| Formula | Symmetry | Case | Method | Result |
|---|---|---|---|---|
| PtNiGe | Pm | -1.6% biaxial strain in the (010) plane | DFT (PBE) | calculated band gap 0.00 eV |
| NiSn3P4 | I-42m | - | MACE-MPA-0 (machine-learned potential) | energy of formation -0.12 eV/atom |